{"compound": "CdI2-type hafnium disulfide", "system": "point defect Ag_Hf", "method": "DD-RSH-CAM", "remark": "less sure for a partly filled d or f shell; a charge may not be stable", "transition level above valence band (+1/0) [eV]": 0.03, "transition level below conduction band (+1/0) [eV]": 2.03}
{"compound": "CdSe", "space_group": "F-43m", "system": "in shear on (111) along [11-2], other stresses relaxed", "method": "r2SCAN", "strain energy (at 21% shear strain) [meV/atom]": 32.6, "strain energy (at 24.5% shear strain) [meV/atom]": 42.3, "strain energy (at 28% shear strain) [meV/atom]": 52.7, "strain energy (at 31.5% shear strain) [meV/atom]": 63.8, "strain energy (at 35% shear strain) [meV/atom]": 75.5, "strain energy (at 38.5% shear strain) [meV/atom]": 87.5}
{"compound": "α-Ga2O3 (R-3c) containing 1.3×10²¹ cm⁻³ substitutional F on O sites (2.08% site fraction)", "system": "periodic array of neutral dopants, at the undoped r2SCAN lattice, no spin-orbit coupling", "method": "r2SCAN", "remark": "not checked against measurements", "Fermi level above the conduction band edge (undoped host with as many electrons in jellium) [eV]": 1.284}
{"compound": "additional rhodium atom in the amorphous AlN matrix", "system": "mean over cells' lowest sites", "method": "r2SCAN", "remark": "not checked against measurements; a learned potential made the glass", "transition level above valence band (+1/0) [eV]": 1.01, "transition level above valence band (0/-1) [eV]": 1.27}
{"compound": "CH3CH2NH2* on Co/Si-terminated CoSi2(110)", "method": "detailed balance with unit sticking on RPBE//rev-vdW-DF2", "remark": "the same calculation in rev-vdW-DF2 missed its lab check on binding energies", "log10 of the desorption rate constant in s⁻¹ (200 °C)": 12.1, "log10 of the desorption rate constant in s⁻¹ (300 °C)": 12.9, "log10 of the desorption rate constant in s⁻¹ (400 °C)": 13.5}
{"compound": "(101)-oriented alpha-cristobalite SiO2 with a silanol number of 4.9 OH/nm2 (all single silanols)", "system": "reaction O-H* + Ta(NtBu)(NMe2)3 → O-Ta(NtBu)(NMe2)2* + HNMe2 (first ligand exchange), 1.63 nm² cell", "method": "r2SCAN+rVV10", "length of the new Ta-O bond in the product [Å]": 1.95}
{"compound": "wurtzite ZnO", "space_group": "P63mc", "system": "P on O's site, net spin 1 μB at charge +4 and 0 μB at charge +3", "method": "DD-r2SCAN", "remark": "it has rearranged away from the named sites; one charge is never the lowest (negative U); the same atoms are lower as another defect; an unsure charge correction; such values missed their lab check", "relaxation energy (charge +4, from the geometry of charge +3) [eV]": 1.16, "relaxation energy (charge +3, from the geometry of charge +4) [eV]": 1.17}
{"compound": "tantalum nitride", "space_group": "P-62m, #189", "system": "W diffusing by the vacancy mechanism, on Ta's site, paired with a vacancy of Ta", "method": "optB86b-vdW on r2SCAN geometries", "remark": "the same calculation in r2SCAN missed its lab check; may not be converged with the cell's size; a lower path may be missing", "activation energy of diffusion at a fixed vacancy concentration [eV]": 3.94}
{"compound": "substrate-free ZrO2 film 6 cation layers thick, cut parallel to the (001) plane of the monoclinic P21/c crystal", "system": "2×1 cell, bare, doped with 1 Nb for Zr and 1 N for O per 54 Å² cell, dopants in the middle layers", "method": "r2SCAN+rVV10", "remark": "not checked against measurements", "shortest distance from Nb to N [Å]": 1.92, "mean change in the bond vectors far from the dopants [Å]": 0.02}
{"compound": "clean Ge(111)-2×2 adatom surface", "system": "reaction Si3H8(g) → Si3H7* + H* (dissociative adsorption; Si3H7 goes to the Ge rest atom and H to the Ge adatom) at an adatom and the nearest rest atom (bare Ge and bare Ge), 1.66 nm² cell", "method": "HSE06-D3(BJ)//r2SCAN+rVV10", "remark": "not checked against measurements", "adsorption energy before reaction (negative if bound) [eV]": -0.71, "reaction energy (from the separated reactants to the product) [eV]": -1.58}
{"compound": "GaN(10-10), with one F on each top Ga and one H on each top N", "system": "surface Ga atom (bonded to 3 N, and to O of the adsorbate; 1.6 Å below the adsorbate-free surface's top heavy atom) beside reacted MoO2Cl2 (turned into Cl2FMoO2 (with F from the slab, on F and Ga)), coverage 1.01 per nm²", "method": "HSE06 ΔSCF on r2SCAN+rVV10 geometries", "remark": "its lab check passed, but had no case like this; other products may be lower", "core-level Ga 2p3/2 binding-energy shift (relative to the substrate's own line) [eV]": 0.18}
{"compound": "substrate-free Hf0.5Zr0.5O2 film with a thickness of 6 cation layers, cut parallel to the (001) plane of the polar Pca21 crystal", "system": "polar axis c, Hf and Zr in alternate planes, 1×2 cell, with 2 × (OH⁻ added on the positive face and H⁺ added on the negative face), doped with 1 La for Hf and 1 F for O per 53 Å² cell, dopants in the outermost cation layer at the polarization's negative face", "method": "r2SCAN+rVV10", "remark": "not checked against measurements", "shortest distance from La to F [Å]": 2.85, "mean change in the bond vectors far from the dopants [Å]": 0.01}
{"compound": "wurtzite aluminum nitride", "system": "C_N-Zr_Al, charge +1, spin 1/2, about C3v symmetry, nucleus: Zr with 3 N at 2.04 Å and 1 C at 2.10 Å, part of the defect, 2.1 Å from the atom with the most spin", "method": "HSE06", "remark": "the isotropic part is numerically unsure by about 3 MHz; the isotropic part lacks core polarization", "principal ⁹¹Zr hyperfine value (smallest in size) [MHz]": -296, "principal ⁹¹Zr hyperfine value (middle in size) [MHz]": -296, "principal ⁹¹Zr hyperfine value (largest in size) [MHz]": -365}
{"compound": "rutile germanium dioxide", "system": "vanadium incorporated on the Ge sublattice", "method": "HSE06", "distance from the V atom to its nearest neighbour, O (charge +1) [Å]": 1.83, "displacement of the V atom from the lattice site (charge +1) [Å]": 0.00, "distance from the V atom to its nearest neighbour, O (charge 0) [Å]": 1.90, "displacement of the V atom from the lattice site (charge 0) [Å]": 0.00, "distance from the V atom to its nearest neighbour, O (charge -1) [Å]": 1.96, "displacement of the V atom from the lattice site (charge -1) [Å]": 0.00}
{"compound": "aqueous cleavage of the Si-O bond of Si(OH)3-OAs(OH)2 (a cluster model of arsenic-doped oxide) by two HF", "system": "3 further explicit waters, etchant at 1 mol/L, its parts already together, associative path", "method": "ωB97M-V/C-PCM//B3LYP-D4", "remark": "this method missed its lab check", "Gibbs energy of the reactant complex relative to the separated reactants (25 °C) [kJ/mol]": 22.4, "Gibbs energy of the first transition state relative to the separated reactants (Si-F forms, 25 °C) [kJ/mol]": 53.5, "Gibbs energy of the first intermediate relative to the separated reactants (adduct, 25 °C) [kJ/mol]": 26.6, "Gibbs energy of the second transition state relative to the separated reactants (2 H transfers, 25 °C) [kJ/mol]": 52.6, "Gibbs energy of the second intermediate relative to the separated reactants (adduct, 25 °C) [kJ/mol]": 39.0, "Gibbs energy of the third transition state relative to the separated reactants (Si-O breaks, 25 °C) [kJ/mol]": 45.2}
{"compound": "ZrN(100), bare before modification, with each of 7.2 N per nm² replaced by 2 O", "system": "0.84 nm² cell", "method": "r2SCAN+rVV10", "remark": "a rebuilt layer, which a real surface needn't reach", "mean Bader charge before the modification (lifted surface Zr bonded to 3 O of the added atoms) [e]": 2.00, "mean Bader charge after the modification (lifted surface Zr bonded to 3 O of the added atoms) [e]": 2.33}
{"compound": "cubic indium oxide", "system": "point defect Os_In, charge +3, spin 1, on the In site with 6 O at a mean 2.19 Å, about C2 symmetry, nucleus: O with 1 Os at 1.87 Å and 3 In at 2.34 to 2.43 Å, 1.87 Å from the atom with the most spin, mean of 2 alike", "method": "r2SCAN on HSE06 geometries", "quadrupole coupling eQVzz/h of ¹⁷O [MHz]": 3.79, "net spin on the atom (in its Voronoi cell) [electrons]": 0.144}
{"compound": "SiO2 on Si0.75Ge0.25(001) strained to Si", "system": "Si atom (bonded to 3 Si at 2.34 to 2.44 Å; 2.1 Å from the defect's centre; 4.9 Å into the Si0.75Ge0.25 from the interface) at a Ge vacancy (charge -2; 6.3 Å into the Si0.75Ge0.25 from the interface) in a stack", "method": "PBEsol ΔSCF on HSE06 geometries", "remark": "atoms' shifts narrowly missed their lab check; one small model of the interface; the alloy is an ordered stand-in; the frozen core made Si's shifts 12% too large in test molecules; not converged with the cell's size", "core-level Si 2p binding-energy shift (relative to the mean line inside the Si0.75Ge0.25 without the defect) [eV]": -0.94, "initial-state part of the Si 2p shift (relative to the mean line inside the Si0.75Ge0.25 without the defect) [eV]": -0.72}
{"compound": "SiOₓ (amorphous, x = 1.5, cell formula Si44O66)", "system": "reaction Si-O + NH3 → Si-NH2 + H-O of one molecule with one Si-O bond, mean over 3 typical bonds", "method": "PBE0-D3(BJ) on r2SCAN+rVV10 geometries", "remark": "barely checked against measurements; the glass is a bond-switching model; probably about 0.2 eV too low, to judge by coupled cluster on molecules", "transition-state energy (relative to the free gas and the empty glass) [eV]": 1.88}
{"compound": "oxygen vacancy in amorphous indium–gallium–zinc oxide (In:Ga:Zn atomic ratio 4:2:3)", "system": "mean over 5 sites with 2 In + 1 Ga + 1 Zn around the O site, Fermi level at the conduction band minimum, against ½O2", "method": "HSE06", "remark": "a learned potential made the glass; not checked against measurements", "formation energy (charge +2) [eV]": 2.65}
{"compound": "Mo(C6H6)2/β-Mo2N(001) (mixed Mo/N termination)", "method": "detailed balance with unit sticking on r2SCAN+rVV10//rev-vdW-DF2", "remark": "the same calculation in rev-vdW-DF2 missed its lab check on binding energies; an adsorbed state has a lower form, perhaps behind a barrier", "log10 of the desorption rate constant in s⁻¹ (300 °C)": 0.3, "log10 of the desorption rate constant in s⁻¹ (400 °C)": 2.8}
{"compound": "amorphous multicomponent oxide with In, Ga and Zn cations in a mole ratio of 2:1:3", "system": "O atom (bonded to 1 In, 1 Ga and 2 Zn at 1.90 to 2.18 Å), defect-free, quenched sample 5", "method": "r2SCAN", "remark": "such values missed their lab check; a learned potential made the glass; the sign means little, as η is near 1", "quadrupole coupling C_Q of ¹⁷O [MHz]": 1.69, "field-gradient asymmetry η": 0.94}
{"compound": "amorphous Ga-Zn oxide (Ga:Zn = 1:1)", "system": "H atom (neighbours Zn at 1.65 Å (which has 3 O), Ga at 1.78 Å (4 O); nearest O at 2.52 and 2.53 Å) at an O vacancy holding one H (charge +1; as H on metal; the missing O was bonded to 1 Ga and 2 Zn; nearest metals Zn at 2.0 Å, Ga at 2.1 Å, Zn at 2.3 Å, Ga at 2.9 Å and Ga at 3.2 Å)", "method": "LAK on r2SCAN geometries", "remark": "such values missed their lab check, which had only other elements; a learned potential made the glass", "quadrupole coupling C_Q of ²H [MHz]": 0.066, "field-gradient asymmetry η": 0.32}
{"compound": "IGZO", "space_group": "P2/m, #10", "system": "Al_Ga-Li_Zn, with its cations ordered, net spin 1 μB at charge 0 and 0 μB at charge -1", "method": "r2SCAN", "remark": "the pair isn't bound at some charges; depends on the cell's size; such values missed their lab check", "effective phonon energy (charge 0, along the 0/-1 configuration coordinate) [meV]": 24, "relaxation energy (charge -1, from the geometry of charge 0) [eV]": 0.30, "Huang Rhys factor (charge -1, from the geometry of charge 0)": 5.0, "effective phonon energy (charge -1, along the 0/-1 configuration coordinate) [meV]": 33, "emission width at 0 K (electron capture at charge 0) [eV]": 0.34}